Simulation summary

According to HSE, a Hf atom (bonded to 5 O at 2.01 to 2.17 Å and 1 Hf at 3.46 Å; 2.0 Å from the defect's centre; 6.7 Å into the amorphous HfO2 from the interface) at an O vacancy (charge 0; 6.6 Å into the amorphous HfO2 from the interface) in a stack of HfO2 on Si(001) (remark: one small model of the interface) has a q_IAO(Hf) in the ground state of 1.30 e. According to HSE, a Hf atom (bonded to 6 O at 2.02 to 2.64 Å and 1 Si at 2.69 Å; 1.9 Å from the defect's centre; 1.1 Å into the monoclinic HfO2 from the interface) at an O vacancy (charge -1; spin moment 1 μB; 0.6 Å into the amorphous SiO2 from the interface) in a stack of m-phase HfO2(001) on an amorphous SiO2 layer (remark: one small model of the interface) has a q_IAO(Hf) in the ground state of 1.07 e. According to HSE, a Hf atom (bonded to 6 O at 1.98 to 2.15 Å; 2.5 Å from the defect's centre; 1.2 Å into the amorphous HfO2 from the interface) at an O vacancy with added H (charge +3; 1.0 Å into the amorphous HfO2 from the interface) in a stack of amorphous HfO2/amorphous InGaZn4O7 heterostructure (remark: one small model of the interface; includes a wider rearrangement of the stack; atoms move off their sites; the passivant doesn't stay bonded at the defect) has a q_IAO(Hf) in the ground state of 1.49 e. At the HSE level, a Hf atom (bonded to 5 O at 1.98 to 2.48 Å; 1.9 Å from the defect's centre; 0.8 Å into the amorphous SiO2 from the SiO2/Hf0.5Zr0.5O2 interface nearest the channel's lower face) at an O vacancy (charge 0; 0.1 Å into the amorphous SiO2 from the SiO2/Hf0.5Zr0.5O2 interface nearest the channel's lower face) in a stack of Hf0.5Zr0.5O2/SiO2 gate stack on Si(001) (remark: one small model of the interface) shows a q_IAO(Hf) in the ground state of 1.19 e.